Computed values

Compound  Space group  Case  Theory  Remark  Result
Ti2N2FBr  Pmm2  -  LDA+U  -  computed E_g (direct) 1.089 eV
rutile GeO2  No. 136  (110)-oriented surface, 12.5 Å film  GGA-PBEsol  -  VBM depth below vacuum 7.91 eV
Ni2Cu3Al5  No. 8  (010)-oriented surface, 4.0 Å film  PW91  doubtful: it includes the strain energy of another functional's geometry  surface formation energy 1.59 J/m2
monoclinic ZrO2  -  (001)-oriented surface, 10.4 Å film  GGA-PBEsol  -  VBM depth below vacuum 7.05 eV